DFT results

dehydrated a-SiO2 surface carrying free OH groups (1.4 per nm²) alongside strained, exposed Si atoms, C atom (bonded to 3 H and C; 1.8 Å below the adsorbate-free surface's top heavy atom) of intact adsorbed Hf(MeCp)2Me(OMe), adsorption density 0.69 nm⁻² | PBEsol ΔSCF on r2SCAN+rVV10 geometries (remark: its lab check passed, but had no case like this; one small patch, and a learned potential made the glass; the surface is metastable, as it has a lower form) | C 1s XPS binding energy referred to the vacuum level of the surface before adsorption and calibrated to a single measured peak 289.76 eV